DFT results

[HSE06] Co3Hf2Ge [P63/mmc], (10-10) surface plane, slab thickness = 12.9 Å (remark: doubtful: it includes the strain energy of another functional's geometry): surface energy = 2.56 J/m²
[r²SCAN] Mo2Hf2C3 [C2/m], (110) surface plane, slab thickness = 9.0 Å: density of states within about 0.2 eV of the Fermi level = 0.418 states/eV per atom
[HSE06] Ru3Cr [Pmmn], (001) surface plane, slab thickness = 13.8 Å (remark: doubtful: it includes the strain energy of another functional's geometry): surface energy = 2.71 J/m²
[PBEsol] vanadium monosulfide (VS) [P-6m2], (11-20) surface plane, slab thickness = 6.2 Å: net moment = 0.41 μB per atom